r²SCAN predicts that RbCaDySe3 (P21/m) (remark: 4f moments left out) has a net spin moment of 0.00 μB per atom.

r²SCAN+rVV10 gives BaLa3SbTe3 (P4/mmm) a volume per atom of 36.0 Å3/atom.